Computed values

formula & space group & system & theory & remark & result \\
\hline
alpha-Al2O3 & R-3c & C on Al's site next to Mg on Al's site, charge -1, C1 symmetry, atom: the defect's C, with 3 O as neighbours & r²SCAN & - & on-site force constant (stiffest axis, with all other atoms held) 42.9 eV/Å²; on-site force constant (middle axis, with all other atoms held) 36.0 eV/Å²; on-site force constant (softest axis, with all other atoms held) 15.0 eV/Å² \\
zinc-blende CdTe & F-43m & Na on Cd's site next to interstitial H, charge 0, C3v symmetry, atom: the defect's Na, with 6 Te, 3 Cd and 1 H as neighbours & r²SCAN & - & on-site force constant (stiffest axis, with all other atoms held) 2.72 eV/Å²; on-site force constant (middle axis, with all other atoms held) 2.71 eV/Å²; on-site force constant (softest axis, with all other atoms held) 1.23 eV/Å² \\
cubic Y2O3 & - & F–Si complex (F(O)–Si(Y)), charge 0, C1 symmetry, atom: the defect's Si, with 3 O and 3 Y as neighbours & r²SCAN & - & on-site force constant (stiffest axis, with all other atoms held) 30.5 eV/Å²; on-site force constant (middle axis, with all other atoms held) 28.2 eV/Å²; on-site force constant (softest axis, with all other atoms held) 21.9 eV/Å² \\
zinc-blende InP & F-43m & P on In's site, charge +1, Td symmetry, atom: the defect's P, with 4 P as neighbours & r²SCAN & the structure changed as it relaxed; the cell may be too small & on-site force constant (stiffest axis, with all other atoms held) 7.98 eV/Å²; on-site force constant (middle axis, with all other atoms held) 7.92 eV/Å²; on-site force constant (softest axis, with all other atoms held) 7.86 eV/Å² \\
wurtzite GaN & - & F–F complex (F(i)–F(i)), charge -2, Cs symmetry, atom: one of the defect's two F, with 3 Ga as neighbours & r²SCAN & - & on-site force constant (stiffest axis, with all other atoms held) 17.7 eV/Å²; on-site force constant (middle axis, with all other atoms held) 9.46 eV/Å²; on-site force constant (softest axis, with all other atoms held) 6.70 eV/Å² \\
rutile SnO2 & P4_2/mnm & Ga–N complex (Ga(Sn)–N(O)), charge +4, C1 symmetry, atom: the defect's N, with 2 O as neighbours & r²SCAN & - & on-site force constant (stiffest axis, with all other atoms held) 49.2 eV/Å²; on-site force constant (middle axis, with all other atoms held) 46.4 eV/Å²; on-site force constant (softest axis, with all other atoms held) 6.39 eV/Å² \\
wurtzite AlN & - & Be–Sc complex (Be(Al)–Sc(Al)), charge 0, C1 symmetry, atom: the defect's Be, with 3 N as neighbours & r²SCAN & - & on-site force constant (stiffest axis, with all other atoms held) 15.3 eV/Å²; on-site force constant (middle axis, with all other atoms held) 13.2 eV/Å²; on-site force constant (softest axis, with all other atoms held) 6.95 eV/Å² \\
h-BN & P6_3/mmc & C–vacancy complex (C(B)–v(B)), at the measured lattice, charge -1, Cs symmetry, atom: the defect's C, with 3 N as neighbours & r²SCAN & - & on-site force constant (stiffest axis, with all other atoms held) 77.9 eV/Å²; on-site force constant (middle axis, with all other atoms held) 47.9 eV/Å²; on-site force constant (softest axis, with all other atoms held) 20.5 eV/Å² \\
cubic Cu2O & Pn-3m & vacancy–H complex (v(Cu)–H(i)), charge 0, C3v symmetry, atom: the defect's H, with 1 O as neighbours & r²SCAN & may depend on the cell's size and k-points & on-site force constant (stiffest axis, with all other atoms held) 20.8 eV/Å²; on-site force constant (middle axis, with all other atoms held) 4.76 eV/Å²; on-site force constant (softest axis, with all other atoms held) 4.75 eV/Å²; harmonic zero-point energy with H less that with D 82 meV \\
cubic Sc2O3 & - & Al–Zr complex (Al(Sc)–Zr(Sc)), charge -1, C1 symmetry, atom: the defect's Al, with 6 O as neighbours & r²SCAN & - & on-site force constant (stiffest axis, with all other atoms held) 19.1 eV/Å²; on-site force constant (middle axis, with all other atoms held) 13.4 eV/Å²; on-site force constant (softest axis, with all other atoms held) 10.8 eV/Å² \\
rhombohedral LaAlO3 & R-3c & N–N complex (N(O)–N(O)), charge +1, C1 symmetry, atom: the other of the defect's two N, with 1 N, 1 Al and 2 La as neighbours & r²SCAN & - & on-site force constant (stiffest axis, with all other atoms held) 29.2 eV/Å²; on-site force constant (middle axis, with all other atoms held) 18.2 eV/Å²; on-site force constant (softest axis, with all other atoms held) 13.3 eV/Å² \\
4H-SiC & P63mc & As on Si's site next to S on C's site, 4H polytype, charge +1, C3v symmetry, atom: the defect's S, with 3 Si and 1 As as neighbours & r²SCAN & - & on-site force constant (stiffest axis, with all other atoms held) 21.2 eV/Å²; on-site force constant (middle axis, with all other atoms held) 21.0 eV/Å²; on-site force constant (softest axis, with all other atoms held) 14.2 eV/Å² \\
wurtzite ZnO & P63mc & Mg on Zn's site next to Si on Zn's site, charge +2, Cs symmetry, atom: the defect's Si, with 4 O as neighbours & r²SCAN & further local modes may be missing & on-site force constant (stiffest axis, with all other atoms held) 39.6 eV/Å²; on-site force constant (middle axis, with all other atoms held) 39.5 eV/Å²; on-site force constant (softest axis, with all other atoms held) 38.1 eV/Å² \\
o-HfO2 & Pca2_1 & Mg–Si complex (Mg(Hf)–Si(Hf)), charge -3, C1 symmetry, atom: the defect's Si, with 3 O as neighbours & r²SCAN & - & on-site force constant (stiffest axis, with all other atoms held) 31.1 eV/Å²; on-site force constant (middle axis, with all other atoms held) 30.0 eV/Å²; on-site force constant (softest axis, with all other atoms held) 18.8 eV/Å² \\